With LDA, we obtain for MgVO3 (R-3, no. 148) (magnetic ordering: ferromagnetic) a net magnetic moment of 0.20 μB per atom.
With PET-OMat-S+D3(BJ) (machine-learned potential), we obtain for YCuTe2 (P-3m1) a shear modulus (Hill average) of 29.26 GPa, a Young's modulus (Hill average) of 76.01 GPa, an elastic constant C11 of 101.5 GPa, an elastic constant C12 of 44.83 GPa, an elastic constant C13 of 38.17 GPa and an elastic constant C33 of 123.1 GPa.
With r2SCAN+D3(BJ), we obtain for C6H18BGaO (P21/c, no. 14) (remark: doubtful: the cell isn't fully relaxed) a theoretical band gap of 5.99 eV.
Calculations on TaTiRu2 (P4/mmm, no. 123) with r2SCAN yield a formation energy of -0.60 eV per atom.